Calculated properties

a free-standing (0001) film of 8 cation layers cut from α (corundum, R-3c) Al2O3 (indexed on a 4.8 × 4.8 × 13.0 Å cell, with 1 × (3 O replaced by 2 N) on each face per 20 Å² cell) was studied in r2SCAN+rVV10 (remark: not checked against measurements; it may have no barrier to the lower form; only metastable), where its spacing between cation layers 1 and 2 (counted from the face with the higher vacuum level) equals 1.431 Å, its spacing between cation layers 2 and 3 (counted from the face with the higher vacuum level) equals 2.102 Å, its spacing between cation layers 3 and 4 (counted from the face with the higher vacuum level) equals 2.220 Å, its spacing between cation layers 4 and 5 (counted from the face with the higher vacuum level) equals 2.151 Å, its spacing between cation layers 5 and 6 (counted from the face with the higher vacuum level) equals 2.134 Å and its spacing between cation layers 6 and 7 (counted from the face with the higher vacuum level) equals 2.341 Å. Within DD-r2SCAN, the (H_i–O_i) defect complex in monoclinic HfO2 (P2_1/c, no. 14) (minimum-energy configuration at every charge state) (remark: the pair may not be bound; not checked against measurements) is found to have a relaxation volume (charge +2, Fermi level at the valence band top) of 8.2 Å³ and a relaxation volume (charge +2, Fermi level at the conduction band bottom) of 10.7 Å³. Within r2SCAN+rVV10, Si(100)-(2×1), with one H on each dimer atom (1.18 nm² cell) is found to have a highest occupied level of the slab (relative to vacuum) of -5.24 eV and a lowest unoccupied level of the slab (relative to vacuum) of -3.56 eV. Within DD-PBE0 on HSE06 geometries, the (V_O–V_O) defect complex in hexagonal La2O3 (P-3m1, no. 164) (charge -2, spin 1, on the O site with 6 La at a mean 2.73 Å and the O site with 4 La at a mean 2.39 Å, about Cs symmetry, nucleus: La with 6 O at 2.41 to 3.05 Å, with the most spin) (remark: hardly checked against measurements for such a metal; the orbital term is left out, and may be large; the isotropic part lacks core polarization) is found to have an isotropic ¹³⁹La hyperfine coupling a of 160 MHz and an axial ¹³⁹La hyperfine coupling b (A∥ = a + 2b) of 7.45 MHz. the Σ33 (441)[1-10] symmetric tilt grain boundary in bcc W was studied in r²SCAN (remark: this method missed its lab check), where its grain boundary energy equals 2.606 J/m² and its excess volume per area equals 0.29 Å. the carbon–magnesium neutral-atom pair in isolation (most stable electronic state found) was studied in scalar-relativistic r2SCAN, where its highest occupied orbital energy (0.7 Å apart) equals -5.16 eV, its highest occupied orbital energy (0.8 Å apart) equals -4.74 eV, its highest occupied orbital energy (0.9 Å apart) equals -4.79 eV, its highest occupied orbital energy (1 Å apart) equals -4.68 eV, its highest occupied orbital energy (1.1 Å apart) equals -5.03 eV and its highest occupied orbital energy (1.2 Å apart) equals -5.17 eV. The H_i defect in GaN (charge 0, spin 1/2, about C3v symmetry, nucleus: Ga with 4 N at 1.95 to 1.98 Å and 1 H at 2.05 Å, 2.05 Å from the atom with the most spin, mean of 3 alike) was studied in HSE06 (remark: this charge is never the stable one; the isotropic part lacks core polarization), where its principal ⁶⁹Ga hyperfine value (smallest in size) equals -72.6 MHz, its principal ⁶⁹Ga hyperfine value (middle in size) equals -83.5 MHz and its principal ⁶⁹Ga hyperfine value (largest in size) equals -83.8 MHz. An O atom (bonded to 2 In and 2 Zn at 1.98 to 2.16 Å) in amorphous phase of In-Ga-Zn-O with 4:2:3 cation stoichiometry (quenched sample no. 2, free of defects) was studied in LAK on r2SCAN geometries (remark: such values missed their lab check; a learned potential made the glass), where its quadrupole coupling C_Q of ¹⁷O equals 2.39 MHz. Within PW6B95-D3(BJ)//ωB97X-D3(BJ), the gas-phase abstraction Pt(MeCp)(CH3)3 + Cl → Pt(MeCp)(CH2)(CH3)2 + HCl (remark: the same calculation in ωB97M-V missed its lab check on transition metals' reaction enthalpies) is found to have a reaction enthalpy at 298 K of -15.5 kJ/mol. Within PBEsol ΔSCF on r2SCAN+rVV10 geometries, a surface Cu atom (bonded to 9 Cu, and to Cl and Hf of the adsorbate; 0.1 Å above the adsorbate-free surface's top heavy atom; one of 3 alike) beside intact adsorbed HfCl4 on adsorbate-free Cu (111) facet (at a coverage of 1.14/nm²) (remark: its lab check passed, but had no case like this) is found to have a core-level Cu 2p3/2 binding energy (from the Fermi level, calibrated to one measured line) of 932.63 eV and a core-level Cu 2p3/2 binding-energy shift (relative to the substrate's own line) of -0.18 eV. Within transition-state theory on r2SCAN+rVV10, the reaction Ru(tmm)(CO)3 → Ru(tmm)(CO)2* + CO (Ru(tmm)(CO)3 = tricarbonyl(trimethylenemethane)ruthenium) at a full inhibitor layer of butanal (bound by butanal → C4H8O*; 0.9 per nm²) on amorphous Si3N4 film surface with NH2 and NH site densities of 4.3 and 4.3 nm⁻², respectively (supercell area 1.16 nm², p_gas = 10 Pa) (remark: not checked against measurements; an unconfirmed saddle; its edge-sharing tetrahedra may be unusually reactive; one patch of a glass that a learned potential made; the slab has a lower form; with estimated vibrations) is found to have a Arrhenius activation energy of the reaction from the adsorbed state (250 °C) of 1.67 eV, a log10 of the prefactor of the reaction from the adsorbed state in s⁻¹ (250 °C) of 13.5, a log10 of the rate constant of the reaction from the adsorbed state in s⁻¹ (250 °C) of -2.5, a log10 of the reverse rate constant in s⁻¹ (250 °C) of 3.6 and a log10 of the reaction probability per collision (250 °C) of -13.9. The reaction O(g) → O(surface) on O/Ru(0001) with 5.3 O atoms nm⁻² adsorbed on the originally clean surface (surface area of 0.76 nm² per cell) was studied in RPBE//r2SCAN+rVV10 (remark: r2SCAN+rVV10 missed its lab check), where its mean reaction energy (from zero up to this coverage) equals -5.34 eV. Within ωB97M-V//ωB97X-D3(BJ), the gas-phase reaction MoH2Cp2 + C6H5OH → MoH(OC6H5)Cp2 + H2 (second reactant: a molecular model of a phenolic hydroxyl; surface modeled: an oxidised carbon mask, or a resist) (remark: not checked against measurements) is found to have an activation enthalpy at 298 K (from separated reactants, singlet path) of 170.5 kJ/mol. an adlayer of atomic Mo on Mo(111) (1.2 nm² cell) was studied in optB88-vdW//rev-vdW-DF2 (remark: not checked against measurements), where its mean formation energy per adsorbate (0.8 per nm², against Mo(s)) equals 0.19 eV, its mean formation energy per adsorbate (5.8 per nm², against Mo(s)) equals -0.01 eV and its mean formation energy per adsorbate (17.5 per nm², against Mo(s)) equals 0.01 eV. Within RPBE-D3(0) on r2SCAN+rVV10 geometries, one Cl2 molecule on free-standing monolayer h-BN with a four-atom hole (one N and its three neighbours) whose 6 rim atoms are replaced by O (remark: r2SCAN+rVV10 missed its lab check on the few such cases measured; partly strain, at r2SCAN+rVV10's lattice constant) is found to have an energy relative to the free gas (at the transition state for passing through) of 1.90 eV, a barrier to pass through the sheet from its physisorption well of 2.11 eV and a barrier from its well within the opening to the highest point of its way through of 0.27 eV. The (W_In–Zn_Ga) defect complex in monoclinic ZnGaInO4 (P2/m, no. 10) (Ga and Zn ordered in rows, charge +2, on the In site with 6 O at 2.15 to 2.21 Å, atom: O with 1 W at 1.84 Å, 1 Zn at 2.16 Å and 1 In at 2.30 Å, 1.8 Å from the defect) was studied in PBEsol ΔSCF on r2SCAN geometries (remark: such values missed their lab check), where its core-level O 1s binding-energy shift (relative to the same site in the perfect crystal) equals 1.11 eV and its core-level O 1s binding-energy shift (relative to the mean over O's sites in the perfect crystal) equals 0.98 eV. Within LAK on r2SCAN geometries, a Zn atom (neighbours O at 1.89, 2.06 and 2.07 Å; nearest metal Zn at 2.64 Å; 1.95 Å from the defect) with the most spin in its sphere at an O vacancy (charge +1; the missing O was bonded to 4 Zn; nearest metals Zn at 1.9 Å, Zn at 2.0 Å, Zn at 2.8 Å, Zn at 2.9 Å and Zn at 3.2 Å) in amorphous phase of In-Ga-Zn-O with 1:3:6 cation stoichiometry (remark: a learned potential made the glass; this form is never the stable one in HSE06) is found to have a net s spin on the atom (in its PAW sphere) of 0.086 electrons, a net p spin on the atom (in its PAW sphere) of 0.064 electrons and a net d spin on the atom (in its PAW sphere) of 0.000 electrons. Within LDA, Sb-doped m-HfO2 (P21/c), 18.8 cat% Sb, with 4.69% compensating O vacancies (fully relaxed Hf26Sb6O61 supercell, one special quasi-random structure) is found to have a mean static permittivity (at fixed strain) of 20.4, a lowest principal static permittivity (at fixed strain) of 17.3, a middle principal static permittivity (at fixed strain) of 20.5 and a highest principal static permittivity (at fixed strain) of 23.3. Within harmonic transition-state theory on rev-vdW-DF2, the reaction Rh(hfac)* + O* → Rh(CF3C(O)CC(CF3)O)* + OH* on Rh(111) (hfac: hexafluoroacetylacetonate) (remark: this method missed its lab check on barriers) is found to have a log10 of the forward rate constant in s⁻¹ (200 °C, per site at unit coverages) of -4.4, a log10 of the forward rate constant in s⁻¹ (300 °C, per site at unit coverages) of -1.4, a log10 of the forward rate constant in s⁻¹ (400 °C, per site at unit coverages) of 0.7 and a log10 of the backward rate constant in s⁻¹ (300 °C, per site at unit coverages) of 0.0. Within ωB97M-V/C-PCM//B3LYP-D4, HF2⁻-induced splitting of Si(NH2)3-NHSi(CH3)3 (SiCN model cluster) at its Si–N bond under aqueous conditions (with 3 extra explicit water molecules and 1 M etchant, via an associative route) (remark: this method missed its lab check; the change with temperature is unreliable; probably overstates the barrier, as another protonated group would leave first; ωB97M-V's Si-N barriers are far below those from measured etch rates) is found to have a log10 of the Eyring rate per bond in s⁻¹ (80 °C, 1 mol/L of etchant) of 3.2. Within r2SCAN + Boltzmann transport with a constant mean free path, cubic SnPd2Li (Fm-3m, no. 225) (r2SCAN-optimized geometry) (remark: not checked against measurements; the lattice has imaginary phonons at 295 K in one or more functionals) is found to have a transverse orbital magnetoresistance Δρ/ρ (averaged over three axes, with field times mean free path at 100 T nm) of 0.79 %, a transverse orbital magnetoresistance Δρ/ρ (averaged over three axes, with field times mean free path at 1000 T nm) of 21 %, a longitudinal orbital magnetoresistance Δρ/ρ (averaged over three axes, with field times mean free path at 100 T nm) of 0.13 % and a longitudinal orbital magnetoresistance Δρ/ρ (averaged over three axes, with field times mean free path at 1000 T nm) of 4.3 %. Within ωB97M-V//ωB97X-D3(BJ), the dissociation of MnH(CO)3⁺ into MnH(CO)2⁺ and CO in the gas phase (remark: not checked against measurements; a ground state's spin is unsure) is found to have a dissociation energy at 0 K of 0.65 eV. Within r²SCAN, the APB on (110) in cubic ZnS (F-43m, no. 216) (after in-plane translation away from the ideal configuration, under 2% in-plane biaxial compression) (remark: not checked against measurements) is found to have a fault energy of 2667 mJ/m². CpH adsorbed on N-terminated ε-TaN(10-11) was studied in r2SCAN+rVV10//rev-vdW-DF2 (remark: the same calculation in rev-vdW-DF2 missed its lab check on binding energies), where its harmonic free energy of adsorption at 10 Pa (200 °C) equals -1.68 eV, its harmonic free energy of adsorption at 10 Pa (300 °C) equals -1.39 eV and its harmonic free energy of adsorption at 10 Pa (400 °C) equals -1.10 eV.